First-principles data

Ga2Se3 [P61] | r²SCAN | magnetic moment: 0.00 μ_B/atom
ordered ZnTe0.5Se0.5 [R3m], Sc substitutional on Zn | a hydrogen-like model (on r²SCAN's band mass) (remark: a hydrogen-like estimate) | EC − ED (HSE06): 0.02 eV | HSE06 energy separation between the deepest defect level and the nearest band edge: 0.02 eV
AlYTeO6 [P-31c] | HSE | computed Eg: 5.71 eV
Pt3Se4 [R-3m] | HSE | computed Eg: 0.00 eV
AlSiTe [R-3m] | the study of doping limits (r²SCAN+rVV10, against HSE06's band edges) | E_CBM − E_pin for n-type doping: 0.385 eV | p-type dopability limit above the valence band edge: -0.63 eV
Co3Mn2Si [P-3m1] | r²SCAN | mean specific surface energy of the Wulff polyhedron: 2.496 J/m^2 | ECS flatness: 1.02 | elongation of the equilibrium morphology: 1 | particle sphericity from the Wulff construction: 0.96 | energy of formation of a 5 nm nanocrystal: -0.150 eV/atom
Co2Ta9S6 [P-62m] | r²SCAN | modulus of rigidity: 63 GPa | E-modulus: 165 GPa
CuGa3As2Te2 [P-4m2], elements: metals | r²SCANh | lowest antisite pair formation energy: 0.77 eV
BiAuK2 [Cmcm] | r²SCAN+rVV10 | modulus of rigidity: 8 GPa | E-modulus: 22 GPa
ordered Hg0.2Cd0.8Te [I-4] | r²SCAN+rVV10 | incompressibility: 43 GPa
Sn8Ge15VO48 [P1] | r²SCAN | modulus of rigidity: 49 GPa | E-modulus: 122 GPa
Ga3RuLa [I4mm] | r²SCAN+rVV10 | enthalpy of formation: -0.54 eV/atom
L11 PdPt [R-3m], (0001) surface | r²SCAN+rVV10 | surface formation energy: 2.00 J/m^2
RbC3O3 [C2/m] | r²SCAN | incompressibility: 25 GPa
Sr2Ag2ZrS5 [C2/m] | an optimally tuned hybrid (PBE-based) | optimally tuned short-range exact-exchange fraction: 33.2 % | spread of the Wannier function used for tuning: 2.30 Å²
Al4Fe3Mn [P4/mmm], double counting: fixed, kelvin: 600 | r²SCAN+DMFT at 600 K with a fixed double counting, paramagnetic | energy gap from paramagnetic DMFT: 0.0 eV | max. local √⟨m_z²⟩ (DMFT): 2.71 μ_B